| crystal | space group | functional | remark | result |
|---|---|---|---|---|
| Ge<sub>7</sub>SeTe<sub>6</sub> | R3 | DFT-r2SCAN | - | conduction-band effective mass 0.20 m₀ |
| Si<sub>2</sub>SnGeO<sub>8</sub> | Cmm2 | DFT-HSE06 | - | theoretical E<sub>g</sub> (direct) 4.362 eV |
| NiGe | Pm-3m | MACE-MPA-0 (machine-learned potential) | without LO-TO splitting | highest optical phonon frequency at Γ 143 cm^-1 |
| Pb<sub>3</sub>Ti<sub>2</sub>SnO<sub>9</sub> | Cm | DFT-PBE | - | average volume per atom 15 Å³/atom |